{"compound": "hexagonal Mo3Ta4", "space_group": "P6/mmm, hexagonal", "method": "HSE12s+SOC", "density of states within about 0.4 eV of the Fermi energy [states/eV per atom]": 0.662}
{"compound": "monoclinic VMo3S2Se6", "space_group": "Pm, monoclinic", "method": "rev-vdW-DF2", "density of states within about 0.4 eV of the Fermi energy [states/eV per atom]": 0.322}
{"compound": "Ta2Si", "space_group": "I4/mcm", "system": "Au substituting for Si, 1 in 8", "method": "LAK", "density of states within about 0.4 eV of the Fermi energy [states/eV per atom]": 0.519}
{"compound": "W3Mo2Si10", "space_group": "I4/mmm", "system": "Sb substituting for Si (site 2 of 5), 2.5% Sb", "method": "HSE", "density of states within about 0.4 eV of the Fermi energy [states/eV per atom]": 0.077}
{"compound": "orthorhombic Ga2Rh2Y", "space_group": "Cmme, orthorhombic", "system": "substitutional In impurity at the Ga site (4-fold site), 1 out of 12", "method": "GGA-PBEsol", "density of states within about 0.4 eV of the Fermi energy [states/eV per atom]": 0.501}
{"compound": "cubic InCuPtMg", "space_group": "F-43m, cubic", "system": "substitutional Pd impurity at the Cu site, 1 out of 8", "method": "r²SCAN", "density of states within about 0.4 eV of the Fermi energy [states/eV per atom]": 0.299}
{"compound": "rhombohedral Al2Zn13", "space_group": "R-3m, rhombohedral", "method": "HSE", "density of states within about 0.4 eV of the Fermi energy [states/eV per atom]": 0.255}
{"compound": "VHf2S4Te2", "system": "two-dimensional (2D) nanosheet", "method": "r²SCAN", "density of states within about 0.4 eV of the Fermi energy [states/eV per atom]": 0.284, "spin polarisation of the electronic states near the Fermi level [%]": 65.97, "maximum local spin moment [μB]": 1.603}
{"compound": "tetragonal Ga3NbZr4", "space_group": "I4/mcm, tetragonal", "system": "substitutional Ta impurity at the Zr site, 12.5% Ta doping", "method": "DFT-LDA", "density of states within about 0.4 eV of the Fermi energy [states/eV per atom]": 0.926}
{"compound": "orthorhombic NiNbB2", "space_group": "Pnma, orthorhombic", "system": "substitutional Al impurity at the Ni site, 25% Al doping", "method": "r2SCAN+SOC", "density of states within about 0.4 eV of the Fermi energy [states/eV per atom]": 0.289}
{"compound": "tetragonal Rh2LaSi2N", "space_group": "I4/mmm, tetragonal", "system": "substitutional O impurity at the N site, 1 out of 5", "method": "r²SCAN", "density of states within about 0.4 eV of the Fermi energy [states/eV per atom]": 0.363}
{"compound": "tetragonal GaIr2Sr2Si", "space_group": "P4mm, tetragonal", "system": "neutral Ir monovacancy, cell size N_atoms = 24", "method": "v2-sregTM", "density of states within about 0.4 eV of the Fermi energy [states/eV per atom]": 0.522}
{"compound": "monoclinic ScTe2", "space_group": "C2/m, monoclinic", "system": "substitutional W impurity at the Sc site, 1 out of 10", "method": "GGA-PBEsol", "density of states within about 0.4 eV of the Fermi energy [states/eV per atom]": 0.338}
{"compound": "tetragonal Cu4Pd5", "space_group": "I4/mmm, tetragonal", "system": "neutral Cu on the Pd site (next to 6 Cu and 6 Pd), cell size N_atoms = 27", "method": "HSE", "density of states within about 0.4 eV of the Fermi energy [states/eV per atom]": 0.389}
{"compound": "tetragonal AlPd2Pt", "space_group": "I4/mcm, tetragonal", "method": "AM05", "density of states within about 0.4 eV of the Fermi energy [states/eV per atom]": 0.590}
{"compound": "rhombohedral CuAgBa2", "space_group": "R3m, rhombohedral", "system": "neutral Ag monovacancy, cell size N_atoms = 28", "method": "HSE", "density of states within about 0.4 eV of the Fermi energy [states/eV per atom]": 0.674}